Computed values

compound, symmetry, case, theory, remark, result
sapphire (alumina), -, "As_O, charge-state-specific ground-state geometry", DFT (r2SCAN), the supercell may bias an open shell's anisotropy; not checked against measurements, "slope of the formation energy with tensile biaxial strain in the (001) plane (charge 0) -528 meV/%; slope of the formation energy with tensile strain under uniaxial stress along [100] (charge 0, minimum over orientations) -211 meV/%; slope of the formation energy with tensile strain under uniaxial stress along [100] (charge 0, maximum over orientations) -174 meV/%"
surface reaction cyclo[C(CH₂CH₃)CH₂CH₂CH₂CH](ads) → cyclo[C(CH₂CH₃)CH₂CH₂CHCH](ads) + H(ads) on CoAl(110) with mixed Al/Co termination, -, -, optB88-vdW//rev-vdW-DF2, the same calculation in rev-vdW-DF2 missed its lab check, activation barrier from the adsorbed reactant 0.29 eV; energy of the transition state relative to the gas-phase reactant -0.73 eV
SrAg2Ge2, I4/mmm, -, DFT (r2SCAN), not checked against measurements, squared Drude plasma energy (along a) 23.4 eV²; squared Drude plasma energy (along c) 37.0 eV²
am-InGaZnO₄, -, "O atom (bonded to 3 In and 1 Ga; to 2 In and 1 Ga without the defect; 2.97 Å from the defect) at interstitial H (charge -1; as H on metal; nearest metals Ga at 1.6 Å, In at 2.1 Å, In at 2.7 Å, Zn at 3.3 Å and In at 3.4 Å)", HSE06 on r2SCAN geometries, such values missed their lab check; a learned potential made the glass; usually not the lowest form at this charge, quadrupole coupling C_Q of ¹⁷O 3.60 MHz
alpha-quartz silica, P3₂21, "Cuᵢ–N_O pair, charge -1, spin 1/2, about C1 symmetry, nucleus: Cu with 1 N at 1.90 Å, 1 Si at 2.31 Å and 1 O at 2.36 Å, part of the defect and with the most spin", r2SCAN on HSE06 geometries, transition-metal guests' couplings missed their lab check; this charge is never the stable one, isotropic ⁶³Cu hyperfine coupling a 2450 MHz; axial ⁶³Cu hyperfine coupling b (A∥ = a + 2b) 45.1 MHz
Sn-doped stepped Mo(321) (one dopant atom on the Mo site 0.7 Å below the surface), -, -, rev-vdW-DF2, "this method missed its lab check on pure metals; run without spin, though it may be magnetic", "substitution energy (Sn taken from solid α-Sn, Mo returned to solid Mo) -1.48 eV; segregation energy (from the like site 4.0 Å deep, negative if this site is favored) -2.20 eV"
gaseous PbOF⁻, -, "singlet, anion of: fluorooxolead", ωB97X-D3(BJ), -, Hirshfeld charge on the Pb atom 0.15 e; Hirshfeld charge on the O atom -0.67 e; Hirshfeld charge on the F atom -0.48 e
gas-phase reaction WCl5 + Si(OH)(OSiH3)3 → W(OH)Cl4 + SiCl(OSiH3)3, -, second reactant: a molecular model of a lone silanol; surface modeled: silica, ωB97M-V//ωB97X-D3(BJ), not checked against measurements; strong spin-orbit coupling is left out, reaction enthalpy at 298 K -5.5 kJ/mol; Gibbs energy of reaction at 100 °C and 1 bar -11.6 kJ/mol; Gibbs energy of reaction at 200 °C and 1 bar -13.3 kJ/mol; Gibbs energy of reaction at 300 °C and 1 bar -15.0 kJ/mol; Gibbs energy of reaction at 400 °C and 1 bar -16.7 kJ/mol
neutral Na atom interacting with a neutral Au atom in vacuum, -, "Φ = V/VC, with VC the bare-nucleus Coulomb repulsion, lowest electronic state found", scalar-relativistic r2SCAN, not checked against measurements, screening function (0.6 Å apart) 0.0347; screening function (0.7 Å apart) 0.0238; screening function (0.8 Å apart) 0.0167; screening function (0.9 Å apart) 0.0118; screening function (1 Å apart) 0.00844; screening function (1.1 Å apart) 0.00600
"AlN (wurtzite), B content 16.7% of cation sites", -, "cell and ions relaxed to zero stress, single Al₄₀B₈N₄₈ SQS cell", r2SCAN+rVV10, -, density 3.329 g/cm³; effective polar phonon frequency (perpendicular to c) 660 cm-1; effective polar phonon frequency (along c) 616 cm-1
free-standing (010) slab of monoclinic (P21/c) Hf₀.₅Zr₀.₅O₂ with 6 cation layers, -, "alternating planes of hafnium and zirconium, oxygen atoms added as peroxide, 2 on each face per 27 Å² cell", LDA on r2SCAN+rVV10 geometries, not checked against measurements, "surface energy (mean of both faces, relative to the crystal and free O2 at 0 K) 1.1 J/m²; energy relative to the bulk monoclinic (P21/c) phase and free O2 at 0 K 314.4 meV per cation; energy change from the bare film (per O added as a peroxide, taking up O2, negative if favorable) -0.422 eV; magnitude of the difference between its faces' vacuum levels 0.02 eV"
silicon (100)-(2×1) with a single hydrogen on each dimer atom, -, "etch step H2O2(g) → H2O (near the surface, with no covalent bond to it) + O (on its neighbour Si), with the surface's Si-Si parted (the first reaction of H2O2 near the C-Si dimer bond of (*Si)2(*SiH)CH; C in place of the reacting Si atom), 1.18 nm² surface cell", HSE06-D3(BJ)//r2SCAN+rVV10, not checked against measurements, adsorption energy before reaction (negative if bound) -0.34 eV; reaction energy (from the separated reactants to the product) -1.91 eV
AlH adsorbate on Al-terminated γ-TiAl (110), -, -, rev-vdW-DF2, -, shortest bond from adsorbate Al to surface Ti 2.57 Å; shortest bond from adsorbate Al to surface Al 2.83 Å; Al-H bond length within the adsorbate 1.59 Å
porous organosilicate glass (SiCOH) with two methyl groups to three Si (modelled as Si27C18O45H54), -, "one CH4 molecule, at one cell's bottleneck, centred 2.39 Å from the nearest atom of the undisturbed glass, closest contact H to O 2.29 Å", r2SCAN+rVV10, "not checked against measurements; the glass is a bond-switching model; a lower path may be missing; the top is approximate, as no saddle converged", "barrier to permeation (highest point of the easiest path through the glass, relative to the free gas) -0.14 eV; barrier to diffusion (highest point of the easiest path through the glass, relative to the lowest site) 0.11 eV; zero-point correction to the barrier to permeation 0.04 eV"
zinc-blende GaAs, F-43m, K on Ga's site, DD-RSH-CAM, "not converged with the cell's size; spin-orbit coupling matters here, and is left out; a charge may not be stable", transition level above valence band (0/-1) 0.59 eV; transition level below conduction band (0/-1) 0.98 eV
PF3 adsorbed on Rh(211), -, -, rev-vdW-DF2, -, shortest bond from adsorbate P to surface Rh 2.15 Å; F-P bond length within the adsorbate 1.58 Å
amorphous In-Ga-Zn-O (In:Ga:Zn = 2:1:3), -, "O atom (bonded to 1 In, 1 Ga and 2 Zn; 3.53 Å from the defect) at an O vacancy (charge 0; the missing O was bonded to 1 In, 1 Ga and 2 Zn; nearest metals Zn at 1.7 Å, In at 1.7 Å, Ga at 2.0 Å, Zn at 2.4 Å and Zn at 3.5 Å)", DFT (r2SCAN), not checked against measurements; a learned potential made the glass; it may ionize in a larger cell; includes a lasting rearrangement of the glass; with the core hole its sign may differ, initial-state O 1s binding-energy shift (relative to its element's mean in the defect-free film) 0.28 eV; initial-state O 1s binding-energy shift (relative to the same atom without the defect) 0.07 eV
"H_ad–Re_Mo complex, free-standing 2H-phase MoTe₂ single layer", -, -, r2SCAN+rVV10, the same atoms are lower as another defect; not checked against measurements, "formation energy when neutral (from hcp Re, H2 gas and bcc Mo) 2.83 eV"
"polar orthorhombic (Pca21) HfO2 with Al on 12.5% of the cation sites and compensating vacancies on 3.12% of the O sites, with the dopants filling adjacent cation planes in turn, normal to the polar phase's b axis", -, "stress-free, Hf28Al4O62 cell, uniform polarization reversal through the tetragonal structure", DFT-PBEsol, not checked against measurements; the tetragonal structure is distorted, "switching barrier 71.6 meV per formula unit; energy of the reversed state relative to the start, with the dopants left in place 47.2 meV per formula unit; spontaneous polarization (half the charge switched along c) 42.5 μC/cm²"
a free-standing (110) film of 3 cation layers cut from rock salt (Fm-3m) AlN, -, bare, r2SCAN+rVV10, not checked against measurements, "mean cation Bader charge in cation layer 1 (counted from the surface, mean of both faces) 2.26 e; mean cation Bader charge in cation layer 2 (counted from the surface, mean of both faces) 2.45 e"
organosilicate glass (SiCOH) with CH2 as a quarter of its bridges (modelled as Si32C16O48H32), -, "one Ne atom, at one cell's bottleneck, in a ring of 9 Si, 3 C and 6 O atoms, centred 1 Å from the nearest atom of the undisturbed glass, closest contact Ne to H 2.08 Å", transition-state theory on r2SCAN+rVV10, not checked against measurements; the glass is a bond-switching model; uncertain by an order of magnitude or more; a real film may be far more permeable, "log10 of the permeability in mol/(m s Pa) (that cell's, dilute gas, 25 °C) -21.4; log10 of the permeability in mol/(m s Pa) (that cell's, dilute gas, 200 °C) -18.6; log10 of the permeability in mol/(m s Pa) (that cell's, dilute gas, 400 °C) -17.1"
a-Si₃N₄ surface bearing 4.3 NH₂ groups and 4.3 NH groups per nm², -, "reaction Mo(PhEt)2 → Mo(PhEt)* + PhEt (Mo(PhEt)2 = bis(ethylbenzene)molybdenum), 1.16 nm² supercell", optB88-vdW//r2SCAN+rVV10, "r2SCAN+rVV10 missed its lab check on barriers; a lower path may exist; a structure isn't fully relaxed; from a constrained structure, not a true saddle; its edge-sharing tetrahedra may be unusually reactive; one patch of a glass that a learned potential made; the slab has a lower form", transition-state energy (relative to the separated reactants) 0.50 eV
Ge₃Ti₅, P6₃/mcm, r2SCAN lattice parameters and atomic positions, r2SCAN+SOC + Boltzmann transport with a constant mean free path, the same calculation in r2SCAN missed its lab check; a component's sign depends on the scattering that is assumed, ordinary weak-field Hall coefficient at 295 K (negative if electron-like) (field along a) -0.441 ×10⁻¹⁰ m³/C; ordinary weak-field Hall coefficient at 295 K (negative if electron-like) (field along c) 3.97 ×10⁻¹⁰ m³/C; ordinary weak-field Hall coefficient at 295 K (negative if electron-like) (averaged over directions) 1.03 ×10⁻¹⁰ m³/C
an adlayer of AlCl on Al-terminated Al3Ta(110), -, 1.4 nm² cell, RPBE//rev-vdW-DF2, not checked against measurements; lies above a mixture of thinner and denser layers in rev-vdW-DF2, mean adsorption energy per adsorbate (negative if bound) (2.9 per nm²) -1.46 eV
gaseous RhH(PF3)3, -, name: hydridotris(trifluorophosphine)rhodium, ωB97M-V//ωB97X-D3(BJ), -, root-mean-square radius of the extra electron's orbital in the relaxed anion 2.0 Å
gas-phase dissociative ionization e⁻ + Si(OMe)2(OEt) → Si(OMe)2 + OEt⁺ (rearranged) + 2 e⁻, -, -, B2GP-PLYP-D3(BJ)//ωB97X-D3(BJ), not checked against measurements, thermochemical threshold energy at 0 K 9.12 eV
MIM capacitor of t-phase (P42/nmc) ZrO₂ (100) with its Ti-terminated TiN(111) top and bottom electrodes shorted, -, "8 cation planes thick, clamped to the polar phase's lattice, pseudocubic indices, fourfold axis in the plane along the polar phase's long axis, rock-salt TiN strained to fit the film, abrupt single-domain model", r2SCAN+rVV10, not checked against measurements, energy relative to the same capacitor with a polar film -2 meV per formula unit
clean TiN(100) surface, -, "reaction MoCl5 → MoCl4* + Cl* at a full inhibitor layer of trimethoxy(phenyl)silane (bound by SiPh(OMe)3 → SiC8H11O2* + CH3O*; 1.1 per nm²), supercell area 1.78 nm², p_gas = 10 Pa", transition-state theory on r2SCAN+rVV10, not checked against measurements; its electronic state is in doubt; with estimated vibrations, "Arrhenius activation energy of the reaction from the adsorbed state (400 °C) 1.08 eV; log10 of the prefactor of the reaction from the adsorbed state in s⁻¹ (400 °C) 13.2; log10 of the rate constant of the reaction from the adsorbed state in s⁻¹ (400 °C) 5.1; log10 of the reverse rate constant in s⁻¹ (400 °C) 8.5; log10 of the forward rate per site in s⁻¹, ignoring the reverse reaction (400 °C) 4.1"
"Si0.5Ge0.5(100)-(2×1), with one H on each dimer atom", -, "etch step (*GeH)(*Si)2SiF + HF(g) → (*GeH)(*Si)SiF2 + *SiH (HF breaking the Si-Si back bond), at the Si that starts bonded to F at 1.62, Si at 2.35, Si at 2.36 and Ge at 2.46 Å, whose 2.36 Å bond breaks, 1.22 nm² cell", HSE06-D3(BJ)//r2SCAN+rVV10, not checked against measurements; one random arrangement of the alloy, adsorption energy before reaction (negative if bound) -0.34 eV; reaction energy (from the separated reactants to the product) -0.75 eV
wurtzite Al0.75Sc0.25N with Zr on 6.25% of the cation sites and compensating vacancies on 2.08% of the cation sites, -, "stress-free, one quasi-random Al32Sc12Zr3N48 cell, uniform polarization reversal through the layered hexagonal structure", HSE06 on r2SCAN+rVV10 geometries, not checked against measurements, switching barrier 84.9 meV per formula unit
gas-phase reaction SiF4(thf) → SiF4 + THF, -, thf: tetrahydrofuran, CCSD(T)//PBE0-D3(BJ), not checked against measurements, bond dissociation enthalpy at 298 K 20.2 kJ/mol
"polar orthorhombic Hf₀.₅Zr₀.₅O₂ whose cation sites are 3.12% La and 3.12% Y, with 1.56% of the O sites vacant to compensate", -, "stress-free, one Hf₁₅Zr₁₅LaYO₆₃ SQS, homogeneous ferroelectric reversal, oxygen shifting across the cation planes via the Pbcm phase", HSE06 on r2SCAN+rVV10 geometries, not checked against measurements, switching barrier 168.6 meV per formula unit